Simulation summary

Q: What does DD-RSH-CAM give for Br_O in cubic scandium oxide (remark: this method missed its lab check on levels)?
A: The zero phonon line (electron capture at charge +2) is 5.72 eV, the relaxation energy (electron capture at charge +2) is 1.47 eV, the mean phonon energy (electron capture at charge +2) is 57 meV, the lower bound on the Huang Rhys factor (electron capture at charge +2) is 25.8, the classical barrier to nonradiative capture (electron capture at charge +2) is 3.09 eV and the emission peak if radiative (electron capture at charge +2) is 4.26 eV.

Task: estimate the HSE06 on r2SCAN geometries result for the metal with the most spin at an O vacancy holding one H (charge 0; with one electron trapped on metals) in amorphous In-Ga-Zn oxide (In:Ga:Zn = 1:2:1) (remark: not checked against measurements; a learned potential made the glass; this method's Ga and In couplings were 30 to 70% too small in two measured radicals; the isotropic part lacks core polarization; such forms are almost never the stable ones; some sites may ionize in a larger cell; some sites have a separate and much higher structure than the next lower charge's).
Answer: isotropic ⁶⁹Ga hyperfine coupling (mean over 11 sites where that is Ga) 2340 MHz, isotropic ⁶⁹Ga hyperfine coupling (lowest of 11 sites where that is Ga) 1061 MHz, isotropic ⁶⁹Ga hyperfine coupling (highest of 11 sites where that is Ga) 4143 MHz, scatter (1σ) of the isotropic ⁶⁹Ga hyperfine coupling (over 11 sites where that is Ga) 1066 MHz, isotropic ⁶⁹Ga hyperfine coupling (mean over the 7 sites where it's bonded to 3 O) 2122 MHz and isotropic ⁶⁹Ga hyperfine coupling (mean over the 3 sites where it's bonded to 3 O and 1 H) 2531 MHz

Task: estimate the PBEsol (partly with r2SCAN force constants) + T-matrix and Boltzmann transport result for Ga_Sn in rutile tin dioxide (P42/mnm) (defect charge +1, concentration 1e20 cm⁻³, carrier-phonon scattering not included) (remark: the same calculation in r2SCAN missed its lab check on dopants that give free carriers).
Answer: mean phonon-defect scattering rate from the mass change alone (1.5 THz) 0.16 ns⁻¹, mean phonon-defect scattering rate from the mass change alone (2 THz) 0.58 ns⁻¹, mean phonon-defect scattering rate from the mass change alone (3 THz) 5.0 ns⁻¹, mean phonon-defect scattering rate from the mass change alone (4 THz) 20 ns⁻¹, mean phonon-defect scattering rate from the mass change alone (6 THz) 20 ns⁻¹ and mean phonon-defect scattering rate from the mass change alone (8 THz) 34 ns⁻¹

Q: What does LAK on r2SCAN geometries give for an O atom (bonded to 3 Ga; 3.98 Å from the defect) at an O vacancy (charge 0; the missing O was bonded to 2 In and 1 Ga; nearest metals In at 1.9 Å, In at 2.1 Å, Ga at 2.1 Å, In at 3.4 Å and In at 3.5 Å) in amorphous In-Ga oxide (In:Ga = 3:1) (remark: such values missed their lab check; a learned potential made the glass; it may ionize in a larger cell)?
A: The quadrupole coupling C_Q of ¹⁷O is 4.59 MHz.

Task: estimate the ωB97M-V/SMD//B3LYP-D4 result for Si–C bond cleavage in the SiC or SiCO cluster model Si(OH)F2-CH2SiH3 by H3PO4 in aqueous solution (extra explicit waters: 3, etchant: 1 M, mechanism: associative) (remark: this method missed its lab check).
Answer: gas-phase electronic part of the Gibbs energy barrier at 25 °C 23.1 kJ/mol, continuum solvation part of the Gibbs energy barrier at 25 °C 73.1 kJ/mol, zero-point part of the Gibbs energy barrier at 25 °C 4.4 kJ/mol, thermal enthalpy part of the Gibbs energy barrier at 25 °C -6.2 kJ/mol and entropic (-TΔS) part of the Gibbs energy barrier at 25 °C 69.7 kJ/mol

Task: estimate the ωB97M-V/SMD//B3LYP-D4 result for the oxidation of the Ge-Ge bond in the GeH(OH)2-GeH3 cluster (a model for germanium) by H2O2 in the presence of F⁻ in aqueous medium (3 additional explicit water molecules, 1 M preassociated etchant, stepwise oxidation) (remark: this method missed its lab check).
Answer: electronic energy of the reactant complex relative to the separated reactants -48.0 kJ/mol, electronic energy of the first transition state relative to the separated reactants (Ge-O forms and 2 H transfers) 14.3 kJ/mol, electronic energy of the intermediate relative to the separated reactants (adduct) 5.4 kJ/mol, electronic energy of the second transition state relative to the separated reactants (Ge-O forms, Ge-Ge breaks, O-O breaks and H transfer) 75.9 kJ/mol and electronic energy of the product complex relative to the separated reactants -429.1 kJ/mol

Task: estimate the HSE06+D3(BJ)//r2SCAN+rVV10 result for an individual Nb adatom on a bare (-111)-oriented monoclinic HfO2 substrate (without surface reaction) (remark: the same calculation in r2SCAN+rVV10 missed its lab check; rests on an intact structure that is metastable against reacting with the surface).
Answer: binding energy against the free atom (positive if bound) 2.72 eV

Q: What does HSE give for Ce_Mg in ordered Mg0.5Zn0.5O (Pmc21) (ordered phase of the alloy) (remark: not checked against measurements)?
A: The zero phonon line (electron capture at charge +2) is 2.04 eV, the relaxation energy (electron capture at charge +2) is 1.13 eV, the mean phonon energy (electron capture at charge +2) is 76 meV, the lower bound on the Huang Rhys factor (electron capture at charge +2) is 14.8, the classical barrier to nonradiative capture (electron capture at charge +2) is 0.18 eV and the emission peak if radiative (electron capture at charge +2) is 0.91 eV.

Q: What does spin-polarized r2SCAN+rVV10 on geometries relaxed without spin give for a shorted capacitor of tetragonal (P42/nmc) Hf0.5Zr0.5O2 (100) between O-ended IrO2(100) electrodes (8 cation planes thick, ordered alloy, clamped to the polar phase's lattice, pseudocubic indices, fourfold axis in the plane along the polar phase's long axis, rutile IrO2 strained to fit the film, abrupt single-domain model) (remark: the same calculation in HSE06 missed its lab check; an electrode reconstructed)?
A: The electron barrier (mean of both interfaces) is 2.66 eV and the hole barrier (mean of both interfaces) is 2.06 eV.

Task: estimate the r²SCAN result for a pair of Cu atoms, each substituting for Ru, in ruthenium aluminide (Pm-3m) (CsCl-type structure, 108-site supercell, pair separation 3.08 Å, lattice-site separation 2.98 Å, 4 shared host neighbors) (remark: not checked against measurements).
Answer: binding energy (positive if they attract) -0.011 eV

Task: estimate the r2SCAN+rVV10 result for the band of the Ge-O stretch of OH bonded to Ge (2 modes per cell) at the reacting site after the step O-H* + MoO2Cl2 → O-MoO2Cl* + HCl on Ge(100)-(2×1), with one OH and one H on each dimer, and every OH on the same side of the row (1.3 nm² cell) (remark: the product may have lower forms).
Answer: mean length of the stretching bonds 1.831 Å and Cartesian force constant between the bond's two atoms (along the bond) 17.9 eV/Å²

Task: estimate the HSE result for Ba on Ge's site in rutile GeO2 (P42/mnm) (remark: not converged with the cell's size; the host's gap may be too narrow).
Answer: transition level above valence band (+1/0) 0.33 eV and transition level below conduction band (+1/0) 3.45 eV

Task: estimate the transition-state theory on r2SCAN+rVV10 result for the reaction HCl(g) → Cl* + H* (dissociative adsorption) at the two atoms of one dimer (bare As and bare As) on clean AlAs(001)-c(4×4)β (the dimer is the middle one of its block, 1.28 nm² cell) (remark: this method missed its lab check on barriers).
Answer: log10 of the rate of crossing the barrier in s⁻¹ (from the gas at 1 Torr, per free site, 400 °C) -2.0, log10 of the rate of crossing the barrier in s⁻¹ (from the gas at 1 Torr, per free site, 550 °C) -1.0, log10 of the rate of crossing the barrier in s⁻¹ (from the gas at 1 Torr, per free site, 700 °C) -0.3 and log10 of the rate constant of crossing the barrier in s⁻¹ (from the adsorbed state, 400 °C) 5.4

Task: estimate the r2SCAN+rVV10 result for the short-circuited TiN(111)/Pca2_1-ZrO2(001)/TiN(111) heterostructure with each electrode terminated by its Ti plane (8 cation planes thick, rock-salt TiN strained to fit the film, abrupt single-domain model, polarization counted from cubic fluorite, with 1/2 O removed and 1/2 N added for each outermost cation at its top interface, polarized toward the top interface) (remark: not checked against measurements; a band edge is near the Fermi level in r2SCAN+rVV10, so carriers may spill into the film).
Answer: out-of-plane polarization in the film's middle as a share of the bulk's 83 %

Q: What does PBE0-D3(BJ)//ωB97X-D3(BJ) give for the gas-phase ion-pair formation e⁻ + Pt(CO)3(NMe3) → Pt(CO)2(NMe3)⁻ (as loosely held pieces) + CO⁺ + e⁻ (remark: not checked against measurements)?
A: The thermochemical threshold energy at 0 K is 14.17 eV.

Task: estimate the r2SCAN on HSE06 geometries result for Na_Mg–H_i in rock-salt magnesium oxide (charge -1, spin 1/2, about C3v symmetry, nucleus: Mg with 6 O at 2.05 to 2.11 Å, 3.55 Å from the atom with the most spin, mean of 3 alike) (remark: this charge is never the stable one).
Answer: quadrupole coupling eQVzz/h of ²⁵Mg -2.76 MHz and net spin on the atom (in its Voronoi cell) 0.002 electrons

Q: What does RPBE//rev-vdW-DF2 give for Al(CH3CH(CH2)CH3)3 adsorbed on Al/Sc-terminated Al3Sc(111) precovered with 15.3 Al per nm² (2.03 nm² surface supercell) (remark: the same calculation in rev-vdW-DF2 missed its lab check on clean surfaces; the surface itself rearranges; an adsorbed state may be short-lived)?
A: The adsorption energy (negative if bound) is 0.27 eV and the change in adsorption energy from the clean surface (positive if weaker) is -0.10 eV.

Q: What does r²SCAN give for the recoil ejection of SiCl2 from the surface of amorphous SiO2 bearing free OH, reconstructed and then loaded with 4.1 HCl per square nanometre (SiCl2 with 2 Si-O bonds to the surface given a translational kick straight out along the normal, its Si starting 1.29 Å under the highest atom, in a 1.45 nm² cell at 0 K) (remark: a learned potential made the glass)?
A: The mean length of its Si-O bonds to the surface (before the kick) is 1.60 Å, the mean Si-Cl bond length within the group (before the kick) is 2.02 Å, the total Bader charge of the group (before the kick) is 1.62 e, the Bader charge of the kicked Si (before the kick) is 3.09 e and the mean Bader charge of the O bonded to it (before the kick) is -1.62 e.

Q: What does HSE06 on r2SCAN+rVV10 geometries give for Zn-substituted m-phase ZrO2 (P21/c) with a Zn cation fraction of 3.12% and a compensating O-vacancy fraction of 1.56% (epitaxial constraint: polar phase (111), biaxial strain +2%, orientation of lowest energy for this phase, 1 SQS, Zr31ZnO63) (remark: not checked against measurements)?
A: The energy relative to the polar Pca21 film is -14.2 meV per formula unit.

Task: estimate the HSE result for V_O near the interface of SiO2 on Si0.75Ge0.25(110), Si0.75Ge0.25 lattice-matched in plane to Si (at a depth of 4.3 Å in amorphous SiO2 from interface 1, 2-fold coordinated by Si) (remark: one site in one model).
Answer: net spin moment (charge state +1) 1 μB, shortest distance across the vacancy, Si-Si (charge state +1) 5.13 Å and largest Hirshfeld spin of one atom, on Si (charge state +1) 0.67 μB

Task: estimate the r²SCAN result for Li_Ga–Sc_Ga in wurtzite gallium nitride (in the q = -2 charge state).
Answer: Bader charge of Ga (one atom 3.9 Å from the defect's centre) 1.60 e, Bader charge of Ga (mean over 2 atoms 4.1 Å from the defect's centre) 1.61 e and Bader charge of Ga (mean over 2 atoms 4.5 Å from the defect's centre) 1.60 e

Q: What does r²SCAN give for an O atom (bonded to 1 In and 3 Zn; 3.00 Å from the defect) at interstitial H (charge -1; as H on metal; nearest metals In at 1.8 Å, Zn at 1.8 Å, Zn at 2.8 Å, Zn at 2.9 Å and Zn at 3.0 Å) in In-Zn-O in the amorphous phase (In:Zn at. ratio 1:5) (remark: not checked against measurements; a learned potential made the glass; usually not the lowest form at this charge; without the cell's charged background, about 0.2 eV higher per unit of positive charge; with the core hole its sign may differ)?
A: The initial-state O 1s binding-energy shift (relative to its element's mean in the defect-free film) is 0.09 eV and the initial-state O 1s binding-energy shift (relative to the same atom without the defect) is 0.00 eV.

Task: estimate the transition-state theory on RPBE with r2SCAN+rVV10's prefactor result for a single Nb adatom on the W(100) surface (remark: the same calculation in r2SCAN+rVV10 missed its lab check on barriers; the prefactor is assumed, and may be tenfold off).
Answer: rate per path of exchange with a surface atom (25 °C) 8.3e-23 s⁻¹, rate per path of exchange with a surface atom (100 °C) 7.7e-16 s⁻¹, rate per path of exchange with a surface atom (250 °C) 6.8e-08 s⁻¹ and rate per path of exchange with a surface atom (400 °C) 0.0017 s⁻¹

Task: estimate the r²SCAN result for an O atom (bonded to 1 In, 1 Ga and 1 Zn; 3.56 Å from the defect) at an O vacancy with one H 2.1 Å away (charge -1; as H on metal; the missing O was bonded to 2 In, 1 Ga and 1 Zn; the metals nearest to the vacant site are In at 1.3 Å, In at 2.1 Å, Ga at 2.3 Å, Zn at 2.7 Å and Ga at 3.4 Å) in non-crystalline InGaZnO4 formed by cooling at 3 kelvin per picosecond (remark: not checked against measurements; a learned potential made the glass; metals trap two of the electrons, and in HSE06 such forms are almost never as stable as charge +1; without the cell's charged background, about 0.2 eV higher per unit of positive charge; with the core hole its sign may differ).
Answer: initial-state O 1s binding-energy shift (relative to its element's mean in the defect-free film) -0.32 eV and initial-state O 1s binding-energy shift (relative to the same atom without the defect) -0.08 eV

Q: What does r2SCAN+rVV10 give for the reaction As-As + HF → As-F + H-As of one molecule with one As-As bond in amorphous-phase As2Se3 (at one 2.52 Å bond picked as typical, with the attacked As bonded to 2 Se and 1 As, and the leaving As to 2 Se and 1 As at angles of 93° and 106° to the bond, at the transition state) (remark: a learned potential made the glass; the highest of 3 saddles; a higher saddle may lie on the way)?
A: The imaginary wavenumber with the rest of the glass held still is 738 cm-1, the distance from the attacked As to the leaving As is 2.51 Å, the distance from the attacked As to the molecule's F is 2.55 Å, the distance from the molecule's F to the transferred H is 1.54 Å and the distance from the leaving As to the transferred H is 1.59 Å.

Task: estimate the r²SCAN result for Cl on O's site in amorphous Ga-Zn oxide (Ga:Zn = 5:1) (charge -1, as a chloride ion, with two electrons trapped near it, with Cl bonded to Ga at 2.34 Å) (remark: a learned potential made the glass; the ion has left its site, so it's more like an interstitial near a neutral vacancy).
Answer: highest harmonic wavenumber of the defect's atoms, with the host held 262 cm-1 and Bader charge of that Cl -0.68 e

Task: estimate the r²SCAN result for a Ga atom (bonded to 4 O; 2.57 Å from the defect) at an O vacancy (charge +2; the missing O was bonded to 3 In and 1 Ga; nearest metals In at 2.4 Å, In at 2.5 Å, Ga at 2.6 Å, In at 2.8 Å and Zn at 3.4 Å) in amorphous mixed oxide of indium, gallium and zinc in the atomic proportions 5:1:6 (remark: such values missed their lab check; a learned potential made the glass; the sign means little, as η is near 1).
Answer: quadrupole coupling C_Q of ⁷¹Ga -24.4 MHz and field-gradient asymmetry η 0.94

Q: What does r2SCAN+rVV10 give for a loss peak (mostly the O-H stretch of hydrogen-bonded OH bonded to two Al) in the infrared difference spectrum (after less before, reacting groups only, field normal to the surface, 20 cm-1 line width) of the step O-H* + O-SiMe2(NMe2)* → (O)2SiMe2* + HNMe2 (earlier: SiMe2(NMe2)2 binds at O-H and loses NMe2 as HNMe2) on OH-terminated α-Al2O3(0001) with 15.3 bridging OH nm⁻² (1.4 nm² supercell) (remark: such values missed their lab check in r2SCAN+rVV10; the product may have lower forms)?
A: The harmonic wavenumber is 3156 cm-1.

Task: estimate the harmonic transition-state theory on optB88-vdW//rev-vdW-DF2 result for the reaction Ir(MeCp)(cod)* → Ir(MeCp)* + cod* on Ir(211) precovered with 1.1 (MeCp) per nm² (1.82 nm² cell, cod: 1,5-cyclooctadiene) (remark: the same calculation in rev-vdW-DF2 missed its lab check on clean surfaces' barriers; an adsorbate's ring lies on the surface, and has nearly left its metal; DFT didn't follow the whole path; may be too fast, as any rise to the separated fragments isn't counted).
Answer: log10 of the forward rate constant in s⁻¹ (200 °C) 3.7, log10 of the forward rate constant in s⁻¹ (300 °C) 5.3 and log10 of the forward rate constant in s⁻¹ (400 °C) 6.5

Q: What does TASK give for an interface-adjacent O vacancy for o-Hf0.5Zr0.5O2(100) on a-Al2O3 (z = 0.7 Å into a-Al2O3 (z = 0 at interface 1), bonding neighbors: 2 Al, 1 Hf) (remark: one site in one model; a lower structure may be missing; the same calculation in HSE06 missed its lab check)?
A: The transition level above valence band of orthorhombic Hf0.5Zr0.5O2 (+2/+1) is 3.94 eV.

Q: What does r2SCAN-D4//ωB97X-D3(BJ) give for the gas-phase dissociation Cu(nacnac)(OH2) → Cu(nacnac) + H2O (nacnac: N,N'-dimethyl-2,4-pentanediiminato) (remark: not checked against measurements)?
A: The bond dissociation energy at 0 K is 0.34 eV.

Task: estimate the r²SCAN result for an O atom (bonded to 2 Ga and 1 Zn; 2.72 Å from the defect) at interstitial H (charge -1; as a hydroxyl; nearest metals Zn at 2.4 Å, Ga at 2.4 Å, Ga at 2.6 Å, Ga at 2.8 Å and Zn at 3.1 Å) in amorphous mixed oxide of indium, gallium and zinc in the atomic proportions 1:3:6 (remark: not checked against measurements; a learned potential made the glass; metals trap two of the electrons, and in HSE06 such forms are almost never as stable as charge +1; without the cell's charged background, about 0.2 eV higher per unit of positive charge; with the core hole its sign may differ).
Answer: initial-state O 1s binding-energy shift (relative to its element's mean in the defect-free film) 0.07 eV and initial-state O 1s binding-energy shift (relative to the same atom without the defect) -0.36 eV